Simulation summary

1. the reaction Si3H8* → SiH3SiH2* + SiH3* on Ni/Si-terminated NiSi(111) precovered with 1.9 acac per nm², 1.54 nm² cell, acac: acetylacetonate: harmonic transition-state theory on RPBE//rev-vdW-DF2 (remark: the surface itself rearranges; only an estimate, as no saddle converged) lg(k_rev/s⁻¹) at 300 °C, site-normalised, unit coverages -10.5, log10(reaction probability per collision from the gas) at 300 °C, site blocking by the layer ignored -25.0
2. surface SiH3SiH2 splitting into SiH3 and SiH2, all adsorbed, on Ru/Si-terminated CsCl-type RuSi(110) precovered with 8.2 Si per nm², 0.97 nm² cell: harmonic transition-state theory on rev-vdW-DF2 (remark: this method missed its lab check on clean surfaces' barriers; a pose with a barely broken bond is lower; an adsorbed state may be short-lived) lg(k_rev/s⁻¹) at 300 °C, site-normalised, unit coverages 1.6